Relaxed structures from a DFT study of interstitial O near the interface of HfSiO4 on Si(001)

They can include metastable forms and reference structures, such as a clean host or a free molecule. Learned potentials proposed many of the starting structures, and made any amorphous part.

A periodic cell (H4Hf19O89Si123, charge +1, net moment 1 μB), relaxed in r2SCAN:
235
Lattice="10.8885 0 0 0 10.8885 0 -1.2979 0.0441 32.6726" pbc="T T T"
O 1.327 4.026 0
O 9.375 1.444 0.138
O 3.821 7.116 0.156
Si 0.377 5.318 0.378
Si 4.902 5.897 0.393
Si 8.283 2.575 0.633
Si 3.121 8.527 0.583
Si 10.428 0.316 0.728
Si 2.411 2.968 0.668
Si 7.603 8.754 0.723
Si 5.947 10.473 0.71
O 1.608 8.152 1.019
Si 9.495 4.252 1.699
Si 6.601 6.915 1.774
Si 6.721 1.432 1.926
Si 3.937 4.264 1.862
Si 1.198 1.446 1.953
Si 1.093 6.889 1.967
Si 9.293 9.648 2.045
Si 4.228 9.723 2.138
Si 8.028 5.535 3.074
Si 5.282 2.823 3.178
Si 10.747 2.891 3.236
Si 2.598 0.096 3.268
Si 2.604 5.609 3.281
Si 10.623 8.208 3.334
Si 7.996 0.125 3.417
Si 5.375 8.169 3.388
Si 6.681 4.178 4.512
Si 3.909 1.494 4.604
Si 9.4 1.525 4.641
Si 1.204 4.225 4.61
Si 9.259 6.852 4.628
Si 1.207 9.588 4.584
Si 3.942 6.893 4.7
Si 6.658 9.597 4.724
Si -0.14 0.095 5.945
Si 5.235 0.093 5.982
Si 2.543 2.833 5.972
Si 7.992 2.841 5.963
Si -0.21 5.527 5.965
Si 5.322 5.493 5.963
Si 2.542 8.257 5.997
Si 7.989 8.222 6.052
Si 1.189 1.445 7.332
Si 6.626 1.452 7.298
Si 3.927 4.163 7.314
Si 1.156 6.888 7.311
Si 9.383 9.615 7.313
Si 9.337 4.172 7.35
Si 6.613 6.862 7.378
Si 3.883 9.624 7.357
Si 7.972 0.061 8.648
Si 2.531 5.518 8.65
Si 2.519 0.079 8.723
Si -0.202 2.782 8.697
Si 5.265 2.791 8.673
Si 7.975 5.504 8.736
Si -0.185 8.241 8.685
Si 5.229 8.232 8.715
Si 3.912 1.443 10.031
Si 9.292 1.412 10.028
Si 1.186 4.157 10.017
Si 9.334 6.897 10.046
Si 6.622 9.596 10.035
Si 6.588 4.135 10.068
Si 3.843 6.866 10.051
Si 1.153 9.575 10.058
Si -0.257 0.028 11.378
Si 5.25 0.066 11.392
Si 7.913 2.728 11.423
Si 2.562 2.81 11.385
Si -0.185 5.518 11.371
Si 5.201 5.499 11.412
Si 2.487 8.204 11.444
Si 7.951 8.219 11.424
Si 1.167 1.397 12.611
Si 9.308 4.144 12.649
Si 3.89 9.588 12.72
Si 6.541 1.386 12.841
Si 3.886 4.146 12.823
Si 1.127 6.831 12.818
Si 6.545 6.863 12.755
Si 9.288 9.579 12.794
Si -0.177 2.767 13.919
Si 2.477 0.056 14.014
Si 7.896 5.41 14.033
Si 5.205 8.258 14.146
Si 5.188 2.756 14.245
Si 2.51 5.485 14.204
Si -0.275 8.184 14.163
Si 7.89 10.878 14.196
Si 9.364 1.452 15.258
Si 1.101 4.034 15.407
Si 9.124 6.832 15.406
Si 1.186 9.565 15.399
Si 3.688 1.4 15.504
Si 3.883 6.876 15.544
Si 6.641 4.082 15.559
Si 6.559 9.519 15.66
Si -0.117 0.185 16.594
Si -0.471 5.294 16.568
Si 5.649 5.872 16.7
Si 8.393 2.95 16.774
Si 7.338 7.553 16.838
Si 2.753 8.515 16.84
Si 4.906 10.783 16.81
Si 2.019 2.441 16.923
O 9.396 4.186 17.223
O 0.901 1.263 17.36
O 3.882 9.615 17.474
O 0.366 6.19 17.615
H 9.976 10.32 17.591
O 8.218 1.976 18.031
O 5.316 0.826 18.091
H 5.293 5.532 18.1
O 2.087 8.199 18.297
O 2.349 2.963 18.408
O 7.606 7.548 18.441
Hf 0.546 7.154 19.291
O 3.063 0.596 19.582
Si 4.694 0.963 19.575
O 9.87 8.525 19.719
O -0.379 0.394 19.828
Hf 8.762 1.651 19.928
O 9.761 5.827 19.89
Hf 1.441 2.026 20.002
Hf 3.144 9.381 19.982
O -0.2 3.179 20.065
O 7.404 0.333 20.222
O 4.993 2.405 20.204
O 4.207 5.007 20.226
O 4.055 7.681 20.218
O 8.239 3.578 20.326
O 1.834 6.204 20.342
Hf 8.205 7.238 20.303
O 1.2 9.162 20.356
O 5.101 10.479 20.412
Si -0.302 9.789 20.508
Si 9.63 4.329 20.598
Si 3.392 6.298 20.808
Si 4.144 3.578 20.976
O 2.612 3.103 21.113
O 7.599 8.95 21.188
Si 6.545 10.274 21.362
O 7.016 6.147 21.551
O 1.262 0.894 21.922
O 9.192 1.58 22.088
O 3.063 9.721 22.087
O -0.728 9.843 22.062
O 9.849 4.635 22.173
O 9.259 7.292 22.246
O 4.833 3.836 22.445
O 3.462 6.431 22.39
O 5.695 9.119 22.427
O 6.773 0.492 22.577
Si 2.511 0.225 22.787
O 3.693 1.265 22.978
Si 7.858 1.589 23.091
Si 9.63 5.951 23.097
Hf 7.307 7.934 23.106
Hf 6.509 4.992 23.239
Hf -0.369 0.341 23.331
O 7.21 3.046 23.297
Hf 4.106 8.139 23.277
O 5.725 6.858 23.772
O 0.115 6.067 23.906
O 8.238 5.83 23.963
Hf 4.515 2.645 24.127
O 1.656 10.793 24.148
O 2.1 7.977 24.163
O 8.699 0.932 24.349
O 7.702 9.041 24.616
Si 1.27 6.717 24.811
O 4.475 9.147 24.916
O 5.688 1.357 24.976
O -0.524 9.996 24.967
O 5.53 4.373 25.108
O 2.367 5.597 25.212
O 2.951 3.035 25.267
Hf 1.334 9.289 25.744
Hf 8.568 10.254 25.829
Si 2.421 4.283 26.141
O 0.576 7.483 26.059
Si 4.369 9.3 26.502
Si 5.674 1.094 26.552
O 0.929 4.1 26.78
O 2.893 8.911 26.945
O 4.611 10.852 26.907
O 7.152 0.559 26.985
O 9.603 1.024 26.981
Hf 5.542 4.42 27.11
O 5.439 2.502 27.289
O 5.47 8.382 27.269
O 3.434 4.509 27.417
O 0.765 10.212 27.448
O 8.616 9.126 27.484
O 7.456 4.649 27.631
Si -0.041 0.588 27.868
O 1.05 1.797 28.195
Hf 0.473 3.893 28.614
O 4.906 6.179 28.602
Hf 8.167 1.034 28.7
Si 5.434 7.723 28.749
O 9.412 3.104 28.785
Si 8.496 4.496 28.841
O -1.078 5.499 28.796
Si 8.139 8.869 29.007
O 3.493 0.638 29.191
O 7.003 7.717 29.22
O -0.825 0.36 29.307
Si 2.211 1.55 29.412
O 1.447 5.522 29.448
O 5.129 3.823 29.619
Hf 3.522 4.989 29.637
O 7.589 10.271 29.588
O 2.266 3.157 29.718
O 4.422 8.51 29.743
O 7.022 2.085 29.815
O 1.209 8.432 29.933
O 9.502 8.453 29.864
Hf -0.034 6.862 29.968
O 7.656 4.557 30.236
O 1.436 0.542 30.435
Si 6.459 3.438 30.448
Hf 3.144 9.89 30.372
Hf 0.006 9.963 30.68
O 3.821 5.431 31.528
O -0.802 6.231 31.657
O 4.188 10.638 31.822
O 6.181 3.26 32.028
H 6.728 8.507 31.998
O 1.7 9.574 31.993
O -1.127 10.46 32.145
H 1.825 2.327 32.237

A periodic cell (H4Hf19O89Si123, charge -2), relaxed in r2SCAN:
235
Lattice="10.8885 0 0 0 10.8885 0 -1.2979 0.0441 32.6726" pbc="T T T"
O 9.266 1.387 0.133
O 1.189 3.924 0.116
O 3.561 6.806 0.154
Si 0.221 5.215 0.438
Si 4.793 5.766 0.449
Si 5.574 10.21 0.388
Si 8.115 2.465 0.597
Si 7.411 8.653 0.632
Si 2.47 7.922 0.695
Si 10.358 0.318 0.756
Si 2.257 2.88 0.808
Si 6.454 1.221 1.724
Si 9.306 4.161 1.726
Si 6.427 6.872 1.794
Si 3.784 9.527 1.82
Si 3.82 4.16 1.94
Si 9.137 9.578 1.929
Si 1.002 1.436 2.11
Si 1.058 6.721 2.062
Si 5.181 2.674 3.138
Si 7.865 5.478 3.078
Si 10.523 8.168 3.23
Si 2.444 10.885 3.233
Si 7.795 0.032 3.291
Si 10.541 2.867 3.325
Si 5.08 8.162 3.258
Si 2.466 5.441 3.398
Si 6.54 4.081 4.493
Si 3.79 1.381 4.573
Si 9.184 1.426 4.607
Si 9.162 6.809 4.567
Si 1.055 9.523 4.568
Si 6.45 9.532 4.622
Si 1.051 4.115 4.707
Si 3.795 6.838 4.694
Si 10.585 0.032 5.912
Si 5.192 5.43 5.932
Si 5.114 0.025 5.97
Si 2.424 2.709 5.978
Si 7.85 2.772 5.962
Si 10.548 5.498 5.976
Si 2.399 8.202 5.989
Si 7.83 8.168 5.956
Si 1.052 1.354 7.331
Si 6.493 1.392 7.305
Si 3.801 4.095 7.294
Si 9.215 4.115 7.34
Si 1.032 6.843 7.326
Si 6.504 6.798 7.342
Si 9.225 9.55 7.273
Si 3.761 9.562 7.35
Si 7.864 0.015 8.636
Si 2.423 5.467 8.635
Si 2.406 0.019 8.719
Si -0.303 2.739 8.681
Si 5.149 2.75 8.668
Si 7.868 5.46 8.72
Si -0.315 8.209 8.667
Si 5.131 8.177 8.687
Si 3.804 1.4 10.031
Si 9.199 1.368 10.021
Si 1.089 4.112 10.016
Si 3.753 6.814 10.038
Si 9.236 6.851 10.043
Si 6.525 9.546 10.027
Si 6.491 4.091 10.063
Si 1.042 9.528 10.059
Si 5.171 0.036 11.376
Si 7.835 2.7 11.412
Si 2.477 2.782 11.382
Si -0.268 5.487 11.364
Si 5.125 5.471 11.402
Si 2.404 8.165 11.425
Si 7.872 8.191 11.417
Si -0.334 10.897 11.376
Si 1.088 1.381 12.627
Si 9.233 4.113 12.657
Si 3.821 9.553 12.709
Si 6.478 1.352 12.839
Si 3.818 4.121 12.821
Si 1.055 6.802 12.817
Si 6.485 6.827 12.758
Si 9.218 9.558 12.796
Si -0.245 2.757 13.927
Si 2.434 0.042 13.989
Si 7.845 5.399 14.04
Si 5.164 8.243 14.13
Si 5.149 2.749 14.231
Si 2.458 5.475 14.195
Si -0.334 8.172 14.156
Si 7.84 10.863 14.206
Si 9.305 1.449 15.296
Si 1.047 4.037 15.41
Si 9.08 6.821 15.43
Si 1.146 9.563 15.381
Si 3.669 1.378 15.486
Si 3.853 6.869 15.534
Si 6.6 4.071 15.577
Si 6.522 9.485 15.676
Si -0.131 0.19 16.591
Si -0.498 5.308 16.583
Si 5.616 5.875 16.707
Si 8.356 2.965 16.811
Si 2.734 8.527 16.797
Si 4.904 10.79 16.802
Si 2.018 2.442 16.865
Si 7.321 7.537 16.9
O 9.358 4.208 17.24
O 0.906 1.27 17.334
O 3.849 9.642 17.481
H 9.985 10.324 17.605
O 0.322 6.189 17.663
O 5.386 0.807 18.082
O 8.21 2.055 18.119
H 5.23 5.511 18.092
O 2.065 8.204 18.244
O 2.395 2.986 18.333
O 7.634 7.522 18.503
Hf 0.591 7.175 19.313
O 3.187 0.647 19.577
Si 4.819 0.999 19.586
O 9.92 8.567 19.745
O -0.32 0.455 19.792
Hf 3.218 9.416 19.872
Hf 8.86 1.73 19.99
Hf 1.546 2.118 19.981
O 9.842 5.894 20.015
O 4.188 7.727 19.976
O 5.125 2.457 20.186
O -0.075 3.285 20.159
O 4.38 5.052 20.223
O 7.531 0.397 20.309
O 1.987 6.265 20.29
O 1.278 9.221 20.292
Hf 8.245 7.283 20.392
O 8.361 3.657 20.464
Si -0.224 9.852 20.477
O 5.239 10.549 20.458
Si 9.75 4.405 20.747
Si 3.566 6.388 20.686
Si 4.295 3.628 20.989
O 2.747 3.194 21.062
O 7.616 8.993 21.269
Si 6.648 10.375 21.463
O 7.065 6.212 21.65
O 1.423 0.944 21.775
O 3.215 9.738 21.959
O -0.615 9.907 22.033
O 9.369 1.66 22.103
O -0.878 4.759 22.316
O 3.684 6.623 22.255
O 9.316 7.369 22.334
O 4.953 3.867 22.479
Si 2.698 0.283 22.596
O 5.76 9.269 22.603
O 6.966 0.587 22.668
O 3.856 1.341 22.849
Si 8.086 1.668 23.165
Si 9.694 6.067 23.241
Hf 7.378 8.017 23.216
Hf -0.156 0.355 23.333
Hf 4.18 8.203 23.347
O 7.428 3.131 23.389
Hf 6.579 5.016 23.373
O 5.758 6.979 23.912
O 1.856 10.812 23.921
O 2.165 7.985 24.046
O 8.272 5.928 24.056
Hf 4.534 2.673 24.193
O 0.058 6.268 24.208
O 8.995 1.002 24.378
O 7.876 9.202 24.602
O -0.211 9.983 24.932
O 5.653 1.327 25.007
Si 1.355 6.882 24.951
O 5.584 4.373 25.133
O 4.043 9.314 25.13
O 2.954 3.136 25.25
O 2.382 5.674 25.305
Hf 1.829 9.546 25.663
Hf 8.918 10.253 25.904
Si 2.449 4.337 26.222
O 0.991 7.8 26.22
O 1.591 0.487 26.434
Si 6.023 1.112 26.558
Si 4.555 9.341 26.684
O 7.58 0.754 26.796
O 0.994 4.152 26.924
O 5.567 8.129 27.04
O 5.197 10.741 27.104
Hf 5.635 4.423 27.232
O -0.895 0.666 27.275
O 5.692 2.502 27.283
O 8.89 8.825 27.26
O 3.12 9.242 27.43
O 3.508 4.504 27.461
Si 0.652 0.585 27.714
O 7.53 4.837 27.676
O 1.04 1.946 28.592
O 5.045 6.124 28.622
Si 5.686 7.626 28.612
O 9.445 3.233 28.69
O 0.993 10.264 28.706
Hf 8.485 1.096 28.801
Hf 0.51 4.008 28.782
Si 8.405 8.76 28.797
Si 8.574 4.636 28.898
O -0.974 5.594 29.02
O 7.264 7.595 29.018
O 3.435 0.826 29.15
O 7.757 10.169 29.186
O 5.198 3.803 29.537
O 4.756 8.566 29.507
O 1.545 5.629 29.599
Hf 3.123 9.717 29.608
Hf 3.575 4.996 29.722
Si 2.236 1.649 29.776
O 7.081 2.015 29.803
O -1.152 8.48 29.758
O -0.99 0.702 30.001
O 2.353 3.279 30.017
O 1.663 8.43 30.13
O 7.675 4.521 30.256
Si 6.506 3.367 30.397
Hf 0.148 7.026 30.367
Hf 0.121 10.152 30.701
O 1.6 0.667 30.904
O 3.826 10.166 31.53
O 3.923 5.368 31.613
O -1.016 6.041 31.706
O 6.121 3.202 31.964
H 6.573 8.282 31.951
O 0.278 8.341 32.072
H 1.695 2.198 32.438
O -0.891 10.556 32.37

A periodic cell (H4Hf19O89Si123), relaxed in r2SCAN:
235
Lattice="10.8885 0 0 0 10.8885 0 -1.2979 0.0441 32.6726" pbc="T T T"
O 1.201 3.947 0.065
O 3.583 6.831 0.069
O 9.236 1.443 0.153
Si 4.819 5.791 0.435
Si 5.625 10.251 0.445
Si 0.248 5.236 0.454
Si 8.097 2.519 0.638
Si 7.431 8.66 0.627
Si 10.335 0.359 0.705
Si 2.539 7.939 0.725
Si 2.276 2.899 0.755
Si 9.325 4.197 1.735
Si 6.472 1.251 1.763
Si 6.446 6.886 1.795
Si 3.841 4.168 1.905
Si 3.836 9.541 1.851
Si 9.18 9.579 1.893
Si 1.036 1.425 2.047
Si 1.099 6.737 2.062
Si 5.184 2.698 3.15
Si 7.883 5.501 3.089
Si 2.462 0.008 3.23
Si 10.554 8.182 3.226
Si 7.845 0.039 3.282
Si 10.574 2.858 3.291
Si 5.118 8.163 3.28
Si 2.5 5.441 3.388
Si 6.558 4.096 4.498
Si 3.801 1.396 4.577
Si 9.219 1.436 4.602
Si 9.185 6.827 4.568
Si 1.077 9.535 4.57
Si 6.492 9.543 4.623
Si 1.076 4.112 4.687
Si 3.818 6.839 4.698
Si 10.608 0.042 5.917
Si 5.213 5.438 5.942
Si 5.139 0.034 5.961
Si 2.439 2.719 5.983
Si 7.872 2.779 5.955
Si 10.57 5.498 5.962
Si 2.419 8.207 5.988
Si 7.857 8.178 5.966
Si 1.07 1.364 7.337
Si 6.514 1.401 7.301
Si 3.818 4.102 7.299
Si 9.235 4.123 7.335
Si 1.049 6.845 7.321
Si 6.526 6.807 7.347
Si 3.784 9.569 7.344
Si 9.247 9.561 7.28
Si 7.879 0.023 8.639
Si 2.438 5.473 8.638
Si 2.427 0.023 8.718
Si -0.29 2.746 8.684
Si 5.168 2.755 8.668
Si 7.887 5.465 8.72
Si -0.297 8.211 8.667
Si 5.148 8.184 8.69
Si 3.822 1.405 10.032
Si 9.211 1.375 10.025
Si 1.102 4.118 10.02
Si 3.767 6.821 10.041
Si 9.251 6.857 10.045
Si 6.539 9.553 10.031
Si 6.506 4.097 10.066
Si 1.059 9.532 10.058
Si 5.182 0.04 11.382
Si 7.845 2.704 11.417
Si 2.49 2.785 11.382
Si -0.256 5.493 11.369
Si 5.136 5.475 11.405
Si 2.416 8.169 11.429
Si 7.884 8.195 11.42
Si -0.323 10.898 11.376
Si 1.101 1.382 12.627
Si 9.244 4.119 12.66
Si 3.829 9.559 12.715
Si 6.486 1.357 12.845
Si 3.826 4.124 12.825
Si 1.065 6.808 12.824
Si 6.492 6.833 12.762
Si 9.228 9.561 12.8
Si -0.232 2.759 13.925
Si 2.438 0.043 13.999
Si 7.85 5.402 14.04
Si 5.168 8.248 14.137
Si 5.15 2.748 14.238
Si 2.465 5.477 14.201
Si -0.325 8.177 14.165
Si 7.848 10.867 14.211
Si 9.318 1.452 15.293
Si 1.052 4.037 15.415
Si 9.084 6.823 15.431
Si 1.15 9.569 15.401
Si 3.666 1.379 15.501
Si 3.857 6.871 15.543
Si 6.601 4.075 15.575
Si 6.521 9.495 15.684
Si -0.128 0.2 16.609
Si -0.502 5.301 16.58
Si 5.62 5.875 16.713
Si 8.356 2.967 16.794
Si 2.736 8.524 16.813
Si 4.897 10.789 16.82
Si 2.016 2.447 16.883
Si 7.319 7.542 16.887
O 9.358 4.204 17.25
O 0.9 1.28 17.381
O 3.848 9.638 17.521
H 9.978 10.338 17.62
O 0.32 6.181 17.667
O 5.358 0.817 18.106
O 8.202 2.04 18.097
H 5.242 5.522 18.104
O 2.074 8.198 18.275
O 2.39 2.985 18.362
O 7.625 7.532 18.501
Hf 0.578 7.161 19.309
O 3.152 0.636 19.614
Si 4.784 0.994 19.604
O -0.322 0.44 19.828
O 9.906 8.554 19.769
Hf 3.195 9.403 19.868
Hf 8.839 1.717 19.951
Hf 1.515 2.092 19.963
O 9.809 5.878 20.004
O -0.118 3.256 20.137
O 4.155 7.721 20.076
O 5.09 2.442 20.228
O 7.516 0.377 20.298
O 4.334 5.044 20.26
O 1.941 6.243 20.317
O 1.267 9.208 20.327
O 8.321 3.63 20.449
Hf 8.237 7.279 20.363
Si -0.234 9.834 20.501
O 5.207 10.532 20.466
Si 9.712 4.381 20.718
Si 3.51 6.367 20.734
Si 4.239 3.611 21.006
O 2.698 3.162 21.084
O 7.598 8.978 21.272
Si 6.625 10.358 21.438
O 7.043 6.212 21.657
O 1.382 0.94 21.852
O 3.177 9.74 22.02
O 9.344 1.65 22.101
O -0.624 9.89 22.067
O 9.961 4.723 22.293
O 3.6 6.585 22.315
O 9.294 7.35 22.344
O 4.897 3.867 22.501
O 6.918 0.569 22.649
O 5.741 9.243 22.607
Si 2.663 0.275 22.668
O 3.824 1.336 22.908
Si 8.031 1.662 23.118
Si 9.661 6.026 23.22
Hf 7.35 7.991 23.194
Hf -0.178 0.38 23.31
Hf 6.554 5.021 23.33
Hf 4.144 8.195 23.325
O 7.361 3.11 23.364
O 5.733 6.959 23.897
O 1.835 10.847 24.032
O 8.249 5.893 24.055
O 2.089 7.993 24.074
Hf 4.539 2.672 24.195
O 0.046 6.181 24.178
O 8.914 0.981 24.346
O 7.854 9.132 24.651
Si 1.33 6.803 24.916
O 5.664 1.318 25.015
O -0.22 10.017 24.989
O 3.993 9.237 25.149
O 5.604 4.371 25.16
O 2.42 5.641 25.238
O 2.982 3.092 25.333
Hf 1.749 9.419 25.688
Hf 8.861 10.312 25.805
Si 2.506 4.36 26.227
O 0.942 7.668 26.223
Si 5.918 1.109 26.575
O 1.59 0.41 26.695
Si 4.534 9.293 26.681
O 7.457 0.692 26.896
O -1.038 1.129 26.953
O 1.053 4.236 26.962
O 5.645 8.176 27.062
O 5.075 10.745 27.094
Hf 5.698 4.427 27.208
O 5.646 2.499 27.315
O 8.955 9.152 27.404
O 3.573 4.579 27.458
O 3.155 9.129 27.496
O 1.011 10.228 27.65
O 7.61 4.75 27.724
Si 0.225 0.789 27.841
O 1.095 2.015 28.516
O 5.166 6.142 28.625
Si 5.781 7.648 28.615
Hf 8.393 1.107 28.681
Hf 0.583 4.094 28.812
O 9.543 3.227 28.86
Si 8.448 8.89 28.906
Si 8.632 4.624 28.973
O 7.361 7.676 29.009
O 3.499 0.835 29.089
O -0.93 5.625 29.06
O -0.63 0.378 29.238
O 7.81 10.27 29.449
O 5.25 3.814 29.551
O 1.611 5.717 29.648
O 4.875 8.552 29.582
Si 2.3 1.697 29.66
Hf 3.673 5.041 29.709
Hf 3.323 9.764 29.678
O 7.173 2.08 29.809
O -1.104 8.522 29.821
O 2.417 3.311 29.952
O 1.595 8.753 29.953
O 7.716 4.569 30.321
Si 6.548 3.413 30.436
Hf 0.173 7.031 30.398
O 1.572 0.653 30.679
Hf 0.158 10.114 30.753
O 3.978 5.406 31.593
O 3.853 10.249 31.565
O -0.953 6.108 31.723
H 6.561 8.303 31.93
O 6.112 3.217 31.973
O 0.377 8.438 32.072
O -1.071 10.787 32.063
H 1.694 2.238 32.347

A periodic cell (H4Hf19O89Si123), relaxed in r2SCAN:
235
Lattice="10.8885 0 0 0 10.8885 0 -1.2979 0.0441 32.6726" pbc="T T T"
O 9.336 1.398 0.085
O 3.811 6.958 0.204
Si 0.175 5.265 0.272
Si 4.93 5.787 0.419
Si 3.091 8.376 0.487
Si 8.251 2.535 0.605
Si 2.313 2.978 0.646
Si 10.409 0.287 0.673
Si 7.568 8.691 0.695
Si 5.892 10.397 0.668
O 1.558 8.071 0.89
Si 9.453 4.166 1.74
Si 6.594 6.853 1.78
Si 1.143 1.423 1.939
Si 6.667 1.375 1.863
Si 3.889 4.197 1.859
Si 1.006 6.813 1.85
Si 9.277 9.602 1.987
Si 4.138 9.653 2.044
Si 7.999 5.466 3.088
Si 2.55 0.05 3.225
Si 5.243 2.761 3.157
Si 2.543 5.596 3.223
Si 10.685 2.823 3.259
Si 5.31 8.13 3.339
Si 10.608 8.155 3.275
Si 7.968 0.085 3.359
Si 6.629 4.129 4.51
Si 3.871 1.437 4.58
Si 9.35 1.462 4.647
Si 1.173 4.191 4.58
Si 9.24 6.818 4.603
Si 1.163 9.544 4.555
Si 3.891 6.846 4.67
Si 6.615 9.56 4.672
Si -0.176 0.045 5.937
Si 2.509 2.798 5.943
Si -0.234 5.495 5.945
Si 5.273 5.46 5.946
Si 5.207 0.053 5.959
Si 7.952 2.8 5.956
Si 2.507 8.225 5.973
Si 7.951 8.189 6.013
Si 1.155 1.415 7.319
Si 6.587 1.417 7.296
Si 3.887 4.127 7.305
Si 9.307 4.143 7.336
Si 1.125 6.857 7.303
Si 3.851 9.589 7.344
Si 9.342 9.574 7.305
Si 6.579 6.831 7.359
Si 7.943 0.034 8.64
Si 2.498 5.49 8.64
Si 2.493 0.056 8.707
Si -0.23 2.76 8.684
Si 5.231 2.766 8.664
Si 7.948 5.483 8.719
Si -0.217 8.212 8.675
Si 5.203 8.205 8.7
Si 3.882 1.422 10.034
Si 9.265 1.391 10.026
Si 1.154 4.136 10.02
Si 3.816 6.84 10.046
Si 9.308 6.872 10.048
Si 6.595 9.572 10.035
Si 6.562 4.114 10.062
Si 1.122 9.557 10.053
Si -0.278 0.018 11.374
Si 5.231 0.052 11.387
Si 7.89 2.716 11.418
Si 2.535 2.793 11.382
Si -0.211 5.502 11.373
Si 5.18 5.485 11.402
Si 2.463 8.189 11.432
Si 7.934 8.207 11.421
Si 1.138 1.39 12.628
Si 9.283 4.13 12.662
Si 3.868 9.577 12.721
Si 3.864 4.134 12.823
Si 1.102 6.828 12.824
Si 6.53 6.849 12.756
Si 9.269 9.575 12.806
Si 6.526 1.371 12.851
Si -0.203 2.761 13.927
Si 2.464 0.047 14.008
Si 7.876 5.412 14.032
Si 5.199 8.258 14.136
Si 5.173 2.751 14.241
Si 2.493 5.484 14.196
Si -0.293 8.188 14.175
Si 7.88 10.876 14.218
Si 9.348 1.46 15.305
Si 1.073 4.049 15.413
Si 9.1 6.836 15.425
Si 1.178 9.576 15.425
Si 3.675 1.389 15.512
Si 3.883 6.876 15.535
Si 6.621 4.086 15.564
Si 6.537 9.511 15.69
Si -0.104 0.211 16.629
Si -0.497 5.306 16.566
Si 5.638 5.877 16.709
Si 8.364 2.981 16.785
Si 2.761 8.507 16.827
Si 4.896 10.792 16.828
Si 2.022 2.468 16.896
Si 7.323 7.552 16.871
O 9.375 4.206 17.252
O 0.907 1.297 17.43
O 3.86 9.63 17.553
H 9.998 10.339 17.631
O 0.31 6.193 17.663
O 5.32 0.839 18.115
O 8.168 2.075 18.103
H 5.263 5.536 18.106
O 2.132 8.145 18.305
O 2.365 3.02 18.381
O 7.596 7.538 18.495
Hf 0.531 7.19 19.288
O 3.081 0.644 19.613
Si 4.711 1.007 19.595
O -0.414 0.475 19.828
O 9.854 8.565 19.754
Hf 1.436 2.084 19.925
Hf 3.149 9.409 19.863
Hf 8.749 1.749 19.961
O 9.765 5.889 20.005
O -0.195 3.252 20.143
O 5.008 2.458 20.216
O 7.422 0.395 20.278
O 4.199 5.069 20.292
Hf 8.198 7.279 20.346
O 4.038 7.736 20.329
O 1.204 9.269 20.254
O 1.803 6.246 20.374
O 5.118 10.522 20.444
O 8.258 3.663 20.486
Si -0.303 9.861 20.472
Si 9.665 4.399 20.73
Si 3.349 6.34 20.854
Si 4.134 3.61 20.994
O 2.602 3.14 21.079
O 7.572 8.989 21.249
Si 6.552 10.335 21.395
O 6.983 6.225 21.627
O 1.278 0.956 21.878
O -0.686 9.894 22.04
O 9.215 1.645 22.135
O 3.031 9.752 22.066
O 9.931 4.735 22.308
O 3.369 6.489 22.447
O 9.235 7.344 22.384
O 4.817 3.866 22.471
O 5.664 9.186 22.509
O 6.81 0.515 22.634
Si 2.566 0.315 22.691
O 3.778 1.321 22.876
Si 7.887 1.621 23.14
Hf 7.266 7.977 23.153
Hf 4.057 8.194 23.233
Hf -0.313 0.391 23.296
Hf 6.439 5.033 23.292
Si 9.571 6.008 23.253
O 7.164 3.046 23.376
O 5.637 6.939 23.825
O 8.138 5.849 24.036
O 1.747 0.068 24.101
Hf 4.592 2.617 24.148
O -0.124 6.135 24.326
O 1.877 7.928 24.265
O 8.771 0.943 24.369
O 7.706 9.098 24.65
O 4.021 9.322 24.92
O -0.376 9.953 24.901
O 5.669 1.237 25.003
O 5.524 4.37 25.129
Si 1.167 6.711 25.077
O 2.979 3.039 25.217
O 2.311 5.608 25.335
Hf 1.642 9.496 25.593
Hf 8.728 10.247 25.805
Si 2.45 4.226 26.179
O 0.679 7.483 26.481
Si 4.361 9.267 26.523
Si 5.773 1.014 26.583
O 0.964 4.033 26.823
O 7.263 0.472 26.987
O 9.673 1.086 26.981
O 5.514 8.256 27.042
O 4.727 10.764 27.01
O 2.915 8.859 27.058
Hf 5.616 4.379 27.165
O 1.01 10.537 27.157
O 5.586 2.445 27.274
O 3.501 4.412 27.418
O 8.873 8.996 27.371
O 7.537 4.697 27.574
Si 0.079 0.699 27.832
O 1.056 1.917 28.354
O 4.976 6.178 28.545
Hf 0.394 7.33 28.52
O -0.98 5.602 28.627
Si 5.549 7.711 28.597
Hf 8.285 1.023 28.703
Hf 0.505 4.015 28.69
O 9.484 3.193 28.814
Si 8.58 4.608 28.809
Si 8.333 8.78 28.895
O 7.133 7.688 29.008
O 1.603 5.784 29.087
O -0.687 0.255 29.216
O 3.485 0.802 29.213
O 1.415 8.771 29.345
O 5.196 3.825 29.522
O 4.582 8.607 29.534
O 7.792 10.179 29.488
Si 2.188 1.647 29.585
Hf 3.585 5.011 29.634
O -1.128 8.351 29.643
O 7.087 2.058 29.773
O 2.247 3.288 29.861
O 7.661 4.583 30.143
Hf 3.205 9.908 30.196
Si 6.524 3.433 30.39
O 1.469 0.542 30.545
Hf 0.055 9.851 30.667
O 3.877 5.403 31.509
O 9.482 6.123 31.65
O 1.731 9.213 31.73
O 4.143 10.539 31.765
O 6.212 3.246 31.957
H 6.665 8.439 31.963
O -1.1 10.494 32.054
H 1.755 2.302 32.254
O -0.047 4.058 32.613
